{"compound": "Na6Te2O8FCl", "space_group": "Fm-3m", "method": "PBEsol", "calculated direct gap E_g,dir [eV]": 2.961}